compound, case, functional, remark, result
an isolated pair of neutral Nb and Pd atoms, "lowest electronic state found, relative to the separate atoms", scalar-relativistic CCSD(T), not checked against measurements, interatomic potential energy U(r) at r = 1.2 Å 71.65 eV; interatomic potential energy U(r) at r = 1.3 Å 43.32 eV; interatomic potential energy U(r) at r = 1.4 Å 25.53 eV; interatomic potential energy U(r) at r = 1.5 Å 14.39 eV; interatomic potential energy U(r) at r = 1.6 Å 7.436 eV; interatomic potential energy U(r) at r = 1.8 Å 0.512 eV
an isolated pair of neutral Mg and Ca atoms, "lowest electronic state found, relative to the separate atoms", scalar-relativistic MP2, not checked against measurements, interatomic potential energy U(r) at r = 0.125 Å 11917.4 eV; interatomic potential energy U(r) at r = 0.15 Å 8692.0 eV; interatomic potential energy U(r) at r = 0.2 Å 5012.3 eV; interatomic potential energy U(r) at r = 0.25 Å 3142.8 eV; interatomic potential energy U(r) at r = 0.3 Å 2123.1 eV; interatomic potential energy U(r) at r = 0.35 Å 1526.4 eV
two-atom system of uncharged V and Tl in free space, "pair energy minus the sum of the isolated-atom energies, lowest state found", scalar-relativistic PBE0, "not checked against measurements; lacks spin-orbit coupling, which matters here", interatomic potential energy U(r) at r = 1.6 Å 16.49 eV; interatomic potential energy U(r) at r = 1.8 Å 6.863 eV; interatomic potential energy U(r) at r = 2 Å 2.268 eV; interatomic potential energy U(r) at r = 2.2 Å 0.164 eV; interatomic potential energy U(r) at r = 2.4 Å -0.695 eV
two-atom system of uncharged V and Ni in free space, "pair energy minus the sum of the isolated-atom energies, lowest state found", scalar-relativistic Hartree-Fock, not checked against measurements, interatomic potential energy U(r) at r = 0.5 Å 1102.2 eV; interatomic potential energy U(r) at r = 0.6 Å 562.1 eV; interatomic potential energy U(r) at r = 0.7 Å 308.2 eV; interatomic potential energy U(r) at r = 0.8 Å 180.7 eV; interatomic potential energy U(r) at r = 0.9 Å 110.2 eV; interatomic potential energy U(r) at r = 1 Å 68.31 eV
two-atom system of uncharged P and Zr in free space, "pair energy minus the sum of the isolated-atom energies, lowest state found", scalar-relativistic MP2, not checked against measurements, interatomic potential energy U(r) at r = 1.2 Å 45.99 eV; interatomic potential energy U(r) at r = 1.3 Å 29.31 eV; interatomic potential energy U(r) at r = 1.4 Å 18.41 eV; interatomic potential energy U(r) at r = 1.5 Å 10.65 eV; interatomic potential energy U(r) at r = 1.6 Å 5.143 eV; interatomic potential energy U(r) at r = 1.8 Å -1.235 eV
an isolated pair of neutral In and I atoms, "lowest electronic state found, relative to the separate atoms", scalar-relativistic r²SCAN, not checked against measurements, interatomic potential energy U(r) at r = 2.4 Å -2.965 eV
two-atom system of uncharged N and I in free space, "pair energy minus the sum of the isolated-atom energies, lowest state found", scalar-relativistic Hartree-Fock, not checked against measurements, interatomic potential energy U(r) at r = 0.5 Å 788.0 eV; interatomic potential energy U(r) at r = 0.6 Å 451.8 eV; interatomic potential energy U(r) at r = 0.7 Å 272.9 eV; interatomic potential energy U(r) at r = 0.8 Å 174.1 eV; interatomic potential energy U(r) at r = 0.9 Å 114.7 eV; interatomic potential energy U(r) at r = 1 Å 73.78 eV
two-atom system of uncharged Se and Mo in free space, "pair energy minus the sum of the isolated-atom energies, lowest state found", scalar-relativistic LDA, not checked against measurements, interatomic potential energy U(r) at r = 0.3 Å 8958.0 eV; interatomic potential energy U(r) at r = 0.35 Å 5983.6 eV; interatomic potential energy U(r) at r = 0.4 Å 4157.8 eV; interatomic potential energy U(r) at r = 0.45 Å 3015.8 eV; interatomic potential energy U(r) at r = 0.5 Å 2187.8 eV; interatomic potential energy U(r) at r = 0.6 Å 1156.9 eV
two-atom system of uncharged Si and Se in free space, "pair energy minus the sum of the isolated-atom energies, lowest state found", scalar-relativistic PBE0, not checked against measurements, interatomic potential energy U(r) at r = 0.2 Å 9021.6 eV; interatomic potential energy U(r) at r = 0.25 Å 5632.9 eV; interatomic potential energy U(r) at r = 0.3 Å 3658.7 eV; interatomic potential energy U(r) at r = 0.35 Å 2477.8 eV; interatomic potential energy U(r) at r = 0.4 Å 1750.3 eV; interatomic potential energy U(r) at r = 0.45 Å 1284.1 eV
two-atom system of uncharged S and Mo in free space, "pair energy minus the sum of the isolated-atom energies, lowest state found", scalar-relativistic r²SCAN, not checked against measurements, interatomic potential energy U(r) at r = 0.2 Å 12034.3 eV; interatomic potential energy U(r) at r = 0.25 Å 7366.3 eV; interatomic potential energy U(r) at r = 0.3 Å 4835.2 eV; interatomic potential energy U(r) at r = 0.35 Å 3366.9 eV; interatomic potential energy U(r) at r = 0.4 Å 2398.5 eV; interatomic potential energy U(r) at r = 0.45 Å 1708.1 eV
an isolated pair of neutral Na and Ta atoms, "lowest electronic state found, relative to the separate atoms", scalar-relativistic Hartree-Fock, not checked against measurements, interatomic potential energy U(r) at r = 0.25 Å 7660.8 eV; interatomic potential energy U(r) at r = 0.3 Å 4896.7 eV; interatomic potential energy U(r) at r = 0.35 Å 3246.4 eV; interatomic potential energy U(r) at r = 0.4 Å 2245.0 eV; interatomic potential energy U(r) at r = 0.45 Å 1603.3 eV; interatomic potential energy U(r) at r = 0.5 Å 1167.3 eV
two-atom system of uncharged Al and Pt in free space, "pair energy minus the sum of the isolated-atom energies, lowest state found", scalar-relativistic MP2, "not checked against measurements; lacks spin-orbit coupling, which matters here", interatomic potential energy U(r) at r = 1.5 Å 7.514 eV; interatomic potential energy U(r) at r = 1.6 Å 2.607 eV; interatomic potential energy U(r) at r = 1.8 Å -2.554 eV; interatomic potential energy U(r) at r = 2 Å -4.339 eV
two-atom system of uncharged O and Tc in free space, "pair energy minus the sum of the isolated-atom energies, lowest state found", scalar-relativistic CCSD(T), not checked against measurements, interatomic potential energy U(r) at r = 0.7 Å 209.5 eV; interatomic potential energy U(r) at r = 0.8 Å 113.6 eV; interatomic potential energy U(r) at r = 0.9 Å 61.76 eV; interatomic potential energy U(r) at r = 1 Å 32.97 eV; interatomic potential energy U(r) at r = 1.1 Å 16.41 eV; interatomic potential energy U(r) at r = 1.2 Å 6.643 eV
two-atom system of uncharged Ne and Bi in free space, "pair energy minus the sum of the isolated-atom energies, lowest state found", scalar-relativistic CCSD(T), not checked against measurements, interatomic potential energy U(r) at r = 0.8 Å 270.3 eV
two-atom system of uncharged B and Pb in free space, "pair energy minus the sum of the isolated-atom energies, lowest state found", scalar-relativistic PBE0, "not checked against measurements; lacks spin-orbit coupling, which matters here", interatomic potential energy U(r) at r = 1.4 Å 8.893 eV; interatomic potential energy U(r) at r = 1.5 Å 4.939 eV; interatomic potential energy U(r) at r = 1.6 Å 2.299 eV; interatomic potential energy U(r) at r = 1.8 Å -0.694 eV; interatomic potential energy U(r) at r = 2 Å -2.164 eV
an isolated pair of neutral Al and Sr atoms, "lowest electronic state found, relative to the separate atoms", scalar-relativistic ωB97M-V, not checked against measurements, interatomic potential energy U(r) at r = 1.8 Å 7.461 eV; interatomic potential energy U(r) at r = 2 Å 4.247 eV; interatomic potential energy U(r) at r = 2.2 Å 2.275 eV; interatomic potential energy U(r) at r = 2.4 Å 1.128 eV; interatomic potential energy U(r) at r = 2.6 Å 0.529 eV; interatomic potential energy U(r) at r = 2.8 Å 0.118 eV
two-atom system of uncharged Sb and Pb in free space, "pair energy minus the sum of the isolated-atom energies, lowest state found", scalar-relativistic LDA, "not checked against measurements; lacks spin-orbit coupling, which matters here", interatomic potential energy U(r) at r = 2 Å 1.434 eV; interatomic potential energy U(r) at r = 2.2 Å -1.723 eV; interatomic potential energy U(r) at r = 2.4 Å -2.875 eV
two-atom system of uncharged Rb and Ru in free space, "pair energy minus the sum of the isolated-atom energies, lowest state found", scalar-relativistic LDA, not checked against measurements, interatomic potential energy U(r) at r = 1.3 Å 45.73 eV; interatomic potential energy U(r) at r = 1.4 Å 28.55 eV; interatomic potential energy U(r) at r = 1.5 Å 17.24 eV; interatomic potential energy U(r) at r = 1.6 Å 9.810 eV; interatomic potential energy U(r) at r = 1.8 Å 2.166 eV; interatomic potential energy U(r) at r = 2 Å -0.519 eV
two-atom system of uncharged Sc and Te in free space, "pair energy minus the sum of the isolated-atom energies, lowest state found", scalar-relativistic LDA, not checked against measurements, interatomic potential energy U(r) at r = 0.25 Å 11108.2 eV; interatomic potential energy U(r) at r = 0.3 Å 7198.9 eV; interatomic potential energy U(r) at r = 0.35 Å 4852.0 eV; interatomic potential energy U(r) at r = 0.4 Å 3404.7 eV; interatomic potential energy U(r) at r = 0.45 Å 2473.8 eV; interatomic potential energy U(r) at r = 0.5 Å 1846.8 eV
two-atom system of uncharged Mg and Tl in free space, "pair energy minus the sum of the isolated-atom energies, lowest state found", scalar-relativistic MP2, "not checked against measurements; lacks spin-orbit coupling, which matters here", interatomic potential energy U(r) at r = 1.5 Å 17.13 eV; interatomic potential energy U(r) at r = 1.6 Å 11.99 eV; interatomic potential energy U(r) at r = 1.8 Å 6.058 eV; interatomic potential energy U(r) at r = 2 Å 2.900 eV; interatomic potential energy U(r) at r = 2.2 Å 1.183 eV; interatomic potential energy U(r) at r = 2.4 Å 0.333 eV
two-atom system of uncharged As and Cd in free space, "pair energy minus the sum of the isolated-atom energies, lowest state found", scalar-relativistic Hartree-Fock, not checked against measurements, interatomic potential energy U(r) at r = 0.7 Å 759.6 eV; interatomic potential energy U(r) at r = 0.8 Å 472.2 eV; interatomic potential energy U(r) at r = 0.9 Å 295.1 eV; interatomic potential energy U(r) at r = 1 Å 182.6 eV; interatomic potential energy U(r) at r = 1.1 Å 114.5 eV; interatomic potential energy U(r) at r = 1.2 Å 73.48 eV
two-atom system of uncharged Ag and Bi in free space, "pair energy minus the sum of the isolated-atom energies, lowest state found", scalar-relativistic Hartree-Fock, not checked against measurements, interatomic potential energy U(r) at r = 0.9 Å 533.0 eV; interatomic potential energy U(r) at r = 1 Å 341.3 eV; interatomic potential energy U(r) at r = 1.1 Å 224.0 eV
two-atom system of uncharged K and Mo in free space, "pair energy minus the sum of the isolated-atom energies, lowest state found", scalar-relativistic r²SCAN, not checked against measurements, interatomic potential energy U(r) at r = 0.25 Å 8527.5 eV; interatomic potential energy U(r) at r = 0.3 Å 5641.1 eV; interatomic potential energy U(r) at r = 0.35 Å 3922.0 eV; interatomic potential energy U(r) at r = 0.4 Å 2716.7 eV; interatomic potential energy U(r) at r = 0.45 Å 1941.9 eV; interatomic potential energy U(r) at r = 0.5 Å 1432.8 eV
an isolated pair of neutral Li and Ba atoms, "lowest electronic state found, relative to the separate atoms", scalar-relativistic PBE0, not checked against measurements, interatomic potential energy U(r) at r = 0.1 Å 11097.1 eV; interatomic potential energy U(r) at r = 0.125 Å 7682.1 eV; interatomic potential energy U(r) at r = 0.15 Å 5622.2 eV; interatomic potential energy U(r) at r = 0.2 Å 3318.8 eV; interatomic potential energy U(r) at r = 0.25 Å 2093.1 eV; interatomic potential energy U(r) at r = 0.3 Å 1388.7 eV
two-atom system of uncharged Ne and La in free space, "pair energy minus the sum of the isolated-atom energies, lowest state found", scalar-relativistic MP2, not checked against measurements, interatomic potential energy U(r) at r = 0.2 Å 9911.5 eV; interatomic potential energy U(r) at r = 0.25 Å 6097.9 eV; interatomic potential energy U(r) at r = 0.3 Å 4044.7 eV; interatomic potential energy U(r) at r = 0.35 Å 2804.8 eV; interatomic potential energy U(r) at r = 0.4 Å 1980.3 eV; interatomic potential energy U(r) at r = 0.45 Å 1427.9 eV
two-atom system of uncharged Si and W in free space, "pair energy minus the sum of the isolated-atom energies, lowest state found", scalar-relativistic PBE0, "not checked against measurements; lacks spin-orbit coupling, which matters here", interatomic potential energy U(r) at r = 0.9 Å 185.5 eV; interatomic potential energy U(r) at r = 1 Å 117.7 eV; interatomic potential energy U(r) at r = 1.1 Å 74.56 eV; interatomic potential energy U(r) at r = 1.2 Å 47.71 eV; interatomic potential energy U(r) at r = 1.3 Å 30.12 eV; interatomic potential energy U(r) at r = 1.4 Å 18.54 eV
two-atom system of uncharged He and Hg in free space, "pair energy minus the sum of the isolated-atom energies, lowest state found", scalar-relativistic CCSD(T), not checked against measurements, interatomic potential energy U(r) at r = 0.1 Å 9734.5 eV; interatomic potential energy U(r) at r = 0.125 Å 6628.9 eV; interatomic potential energy U(r) at r = 0.15 Å 4713.8 eV; interatomic potential energy U(r) at r = 0.2 Å 2614.4 eV; interatomic potential energy U(r) at r = 0.25 Å 1608.5 eV; interatomic potential energy U(r) at r = 0.3 Å 1064.8 eV
an isolated pair of neutral Al and Ga atoms, "lowest electronic state found, relative to the separate atoms", scalar-relativistic PBE0, not checked against measurements, interatomic potential energy U(r) at r = 0.2 Å 7700.2 eV; interatomic potential energy U(r) at r = 0.25 Å 4852.0 eV; interatomic potential energy U(r) at r = 0.3 Å 3173.0 eV; interatomic potential energy U(r) at r = 0.35 Å 2148.1 eV; interatomic potential energy U(r) at r = 0.4 Å 1495.5 eV; interatomic potential energy U(r) at r = 0.45 Å 1073.3 eV
two-atom system of uncharged As and Nb in free space, "pair energy minus the sum of the isolated-atom energies, lowest state found", scalar-relativistic LDA, not checked against measurements, interatomic potential energy U(r) at r = 0.7 Å 630.4 eV; interatomic potential energy U(r) at r = 0.8 Å 381.7 eV; interatomic potential energy U(r) at r = 0.9 Å 241.4 eV; interatomic potential energy U(r) at r = 1 Å 155.4 eV; interatomic potential energy U(r) at r = 1.1 Å 100.4 eV; interatomic potential energy U(r) at r = 1.2 Å 64.62 eV
two-atom system of uncharged Ar and Ag in free space, "pair energy minus the sum of the isolated-atom energies, lowest state found", scalar-relativistic LDA, not checked against measurements, interatomic potential energy U(r) at r = 2 Å 1.540 eV; interatomic potential energy U(r) at r = 2.2 Å 0.566 eV; interatomic potential energy U(r) at r = 2.4 Å 0.161 eV; interatomic potential energy U(r) at r = 2.6 Å -0.005 eV; interatomic potential energy U(r) at r = 2.8 Å -0.066 eV; interatomic potential energy U(r) at r = 3 Å -0.082 eV
two-atom system of uncharged Ne and Cd in free space, "pair energy minus the sum of the isolated-atom energies, lowest state found", scalar-relativistic LDA, not checked against measurements, interatomic potential energy U(r) at r = 1.8 Å 2.565 eV; interatomic potential energy U(r) at r = 2 Å 1.160 eV; interatomic potential energy U(r) at r = 2.2 Å 0.523 eV; interatomic potential energy U(r) at r = 2.4 Å 0.222 eV; interatomic potential energy U(r) at r = 2.6 Å 0.078 eV; interatomic potential energy U(r) at r = 2.8 Å 0.011 eV
two-atom system of uncharged O and Mn in free space, "pair energy minus the sum of the isolated-atom energies, lowest state found", scalar-relativistic MP2, not checked against measurements, interatomic potential energy U(r) at r = 0.9 Å 34.60 eV; interatomic potential energy U(r) at r = 1 Å 18.92 eV; interatomic potential energy U(r) at r = 1.1 Å 9.376 eV; interatomic potential energy U(r) at r = 1.2 Å 3.495 eV; interatomic potential energy U(r) at r = 1.3 Å -0.203 eV; interatomic potential energy U(r) at r = 1.4 Å -1.822 eV